Calculated properties

1. h-BN, vacancy–aluminum defect pair (VN–AlB), at the measured lattice, charge 0, spin 1/2, about C2 symmetry, nucleus: N with 3 B at 1.44 to 1.45 Å, 3.78 Å from the atom with the most spin, mean of 2 alike: r2SCAN on HSE06 geometries ¹⁴N NQCC 0.11 MHz, net spin within the atom's Voronoi cell 0.002 electrons